{"formula": "macedonite (PbTiO3)", "case": "Sc_Pb defect", "xc": "r2SCAN with HSE06 band edges + a polaron self-interaction correction", "remark": "less sure for a partly filled d or f shell; the host's gap is unsure; this method missed its lab check", "E(+/0) - E_VBM [eV]": 2.97, "E_CBM - E(+/0) [eV]": 0.09}
{"formula": "Si_int inside the layer in free-standing WSi2N4 monolayer", "xc": "r2SCAN+rVV10+SOC", "remark": "such values missed their lab check", "E(2+/+) - E_VBM [eV]": -0.54, "E_CBM - E(2+/+) [eV]": 2.77, "ε(+2/+1) vs. vacuum [eV]": -5.76}
{"formula": "ordered Hf0.5Zr0.5O2", "sg": "Cmmm, #65", "case": "Sc_Zr defect", "xc": "DD-RSH-CAM", "remark": "less sure for a partly filled d or f shell; the carriers may be the host's own; a charge may not be stable; this method missed its lab check", "E(+/0) - E_VBM [eV]": 1.06, "E_CBM - E(+/0) [eV]": 5.46}
{"formula": "triclinic ordered GeSe0.75S0.25", "sg": "P-1, #2", "case": "H_S defect, ordered alloy", "xc": "G₀W₀@r2SCAN + r2SCAN+rVV10 relaxation energies", "remark": "not converged with the cell's size; not checked against measurements", "E(+/-) - E_VBM [eV]": 0.90}